Calculated properties

| Crystal | Case | Method | Remark | Result |
|---|---|---|---|---|
| low-cristobalite SiO2 (101) facet carrying trimethylsilyloxy groups at 2.4/nm² and OH at 2.4/nm² | C atom (in a molecule with no bond to the surface; bonded to 3 H and C; one of 4 alike) of intact adsorbed Si(OEt)4, at a coverage of 0.61/nm² | r2SCAN ΔSCF on r2SCAN+rVV10 geometries | not checked against measurements; one of several forms of this termination | shift in C 1s core-electron binding energy from that of C bonded to 3 H and C in gas-phase Si(OEt)4 -0.73 eV; initial-state part of the C 1s shift (relative to C bonded to 3 H and C in gaseous Si(OEt)4) 0.14 eV; final-state (screening) part of the C 1s shift (relative to C bonded to 3 H and C in gaseous Si(OEt)4) -0.87 eV |
| bare α-Al2O3(0001) | C atom (in C2H7OSi; bonded to 3 H and Si; one of 2 alike) of reacted SiMe3(OH) (split into C2H7OSi (on Al and O) and CH3 (on Al)), coverage 0.73 per nm² | r2SCAN ΔSCF on r2SCAN+rVV10 geometries | not checked against measurements; other products may be lower | core-level C 1s binding-energy shift (relative to C bonded to 3 H and Si in gaseous SiMe3(OH)) -0.37 eV |
| O(2×1)/W(110) with threefold-hollow adsorption at θ_O = 0.5 | C atom (in C2H5; bonded to 3 H and C) of the adsorbed product of the step ZnEt2 → ZnEt* + Et*, at a coverage of 0.88/nm² | r2SCAN ΔSCF on r2SCAN+rVV10 geometries | not checked against measurements; the product may have lower forms | C 1s core-level shift vs. C bonded to 3 H and C in gaseous DEZ (adsorbate-free surface work function added) -1.16 eV; initial-state part of the C 1s shift (relative to C bonded to 3 H and C in gaseous ZnEt2, after adding the adsorbate-free surface's work function) 1.11 eV; final-state (screening) part of the C 1s shift (relative to C bonded to 3 H and C in gaseous ZnEt2, after adding the adsorbate-free surface's work function) -2.27 eV |
| diamond-cubic germanium | carbon–bismuth complex (C(Ge)–Bi(Ge)), at the measured lattice, charge +1, atom: C with 3 Ge at 2.08 Å and 1 Bi at 2.39 Å, part of the defect | r2SCAN ΔSCF | such values missed their lab check; one k-point can split like atoms by about 0.3 eV; less sure, as charge may have moved towards the hole | C 1s core-level binding energy shift relative to substitutional C on the Ge site in charge state 0 0.19 eV; final-state component of the C 1s CLS (vs. C_Ge with q = 0) -0.12 eV |